First-principles data

[DFT (r2SCAN)] Mn3CoSi4 (R3), neutral point defect V_Co, cobalt-rich environment: formation energy = 1.54 eV
[DFT (r2SCAN)] Hf2N2Po (P63/mmc): lowest antisite pair formation energy = 6.76 eV
[hybrid DFT (HSE06)] Ra2Ba2O(O2)3 (P4/nmm): formation energy per atom = -1.94 eV atom⁻¹
[r²SCAN+rVV10] Ba12MoSn2SbP12 (P1): maximum magnetic moment on an individual atom = 1.09 μB, spontaneous magnetization = 0.00 T, magnetic energy difference ΔE = E_other − EFM (lowest-energy other order) = -5 meV per magnetic atom